1. substitutional S on the Si site at the Si-terminated CoSi2(111)/Ta-terminated WC-type TaN(0001) coincidence interface, 1 solute per 0.86 nm², 7:12 surface unit cell match, twist angle 10.9°, TaN strain -2.2% and -2.2%: PBEsol (remark: the same calculation in r2SCAN missed its lab check; an idealized interface, with no sites tried inside the TaN; the conductor would break within itself first) Rice-Wang change in work of separation per solute atom, solute on the CoSi2 fracture surface (negative if embrittling) -0.82 eV